{"compound": "α-cristobalite SiO2(101) surface with 4.9 single silanol groups per nm²", "system": "band of the antisymmetric O-H stretch of hydrogen-bonded OH2 bonded to La (one mode per cell) at the reacting site before the step La-O-H* + HfCl4 → La-O-HfCl3* + HCl (earlier: LaCp3 binds at O-H and loses Cp as CpH, then H2O replaces the grafted group's Cp with OH, releasing CpH (twice)), in-plane cell area of 1.6 nm²", "method": "r2SCAN+rVV10", "remark": "other bonds also changed, which the equation doesn't show", "average interatomic distance in the bonds that stretch [angstrom]": 0.971, "bond-parallel Cartesian force constant k∥ between the two bonded atoms [eV/Å²]": 45.0, "H···O hydrogen-bond length [angstrom]": 2.07}